Computed values

We ran r2SCAN on CoRu (space group Pmma, orthorhombic) and found that its elastic shear modulus is 131 GPa and its E-modulus is 334 GPa.
We ran r2SCAN on Y2Ru (space group Fm-3m, cubic) (spin-unpolarized) and found that its elastic shear modulus is 16.1 GPa and its E-modulus is 45.1 GPa.
We ran r2SCAN+rVV10 on Na2In3ZrTe6 (space group R-3m, rhombohedral) and found that its elastic shear modulus is 21 GPa and its E-modulus is 54 GPa.
We ran r2SCAN+rVV10 on AgTe3 (space group Im-3m, cubic) and found that its elastic shear modulus is 24 GPa and its E-modulus is 64 GPa.
When W4Mo3Te6S8 (space group R3) is calculated with r2SCAN+rVV10, the elastic shear modulus is 29 GPa and the E-modulus is 71 GPa.
We ran PBEsol on Ti4Ir3 (space group C2/m, monoclinic) and found that its elastic shear modulus is 76 GPa and its E-modulus is 205 GPa.
When MgGaAlO4 (space group P4122) is calculated with r2SCAN, the elastic shear modulus is 117 GPa and the E-modulus is 294 GPa.
When cesium auride (space group Fm-3m, cubic) is calculated with r2SCAN, the elastic shear modulus is 4 GPa and the E-modulus is 11 GPa.
When InSbSi2Se6 (space group P-31c) is calculated with r2SCAN+rVV10, the elastic shear modulus is 16 GPa and the E-modulus is 42 GPa.
We ran r2SCAN+rVV10 on mercury sulfide (space group Pnma, orthorhombic) and found that its elastic shear modulus is 12 GPa and its E-modulus is 31 GPa.
When Ti2TaVC4 (space group P63/mmc, hexagonal) is calculated with PBEsol, the elastic shear modulus is 216 GPa and the E-modulus is 522 GPa.
When NbMoO4 (space group P-421m, tetragonal) is calculated with r2SCAN+U, the elastic shear modulus is 80 GPa and the E-modulus is 214 GPa.